Pb3O4 (Pbam), under biaxial strain of +1.5% in the (100) plane / r2SCAN / ε(0) 23.9; vs experiment: unstrained Pb3O4 (P42/mbc): static permittivity 17.8 (at 400 MHz)
ordered Ta1.5Nb0.5Mn (Fmm2) / PBEsol / cell volume per atom 15.5 Å³/atom
GeF3 (Fm-3m) / HSE06 (remark: doubtful: it includes the strain energy of another functional's geometry) / E_form -2.36 eV atom⁻¹
W3Cu (Immm) / HSE06 (remark: doubtful: it includes the strain energy of another functional's geometry) / E_form 0.43 eV atom⁻¹
ZnC2N2S2 (C2/m) / PET-OMat-S (machine-learned potential) (remark: doubtful: it includes the strain energy of another functional's geometry) / E_form 0.01 eV atom⁻¹
ordered Mg0.5Cd0.25Hg0.25Se (I-4) / HSE06 / cell volume per atom 27.7 Å³/atom
TeO3 (Pnnm) / HSE06+D3(BJ) (remark: without LO-TO splitting) / highest phonon wavenumber at q = 0 (without LO–TO splitting) 896 1/cm
TiMo2TaSi4 (Pmm2), uniaxially strained by -1.5% along [010] / PBEsol / density of states within about 0.2 eV of the Fermi energy 0.493 states/eV per atom / energy difference ΔE with respect to the unstrained lattice 2.777 meV/atom / longitudinal stress in uniaxial tension (+) or compression (−) -3.456 GPa